Computed values

crystal & symmetry & case & functional & remark & formation enthalpy [eV] \\
\hline
MoTaS2Se2 & P3m1, no. 156 & neutral selenium on the molybdenum site, 24-atom cell, chemical potentials of the pure elements & optB88-vdW & doubtful: it includes the strain energy of another functional's geometry & 5.7 \\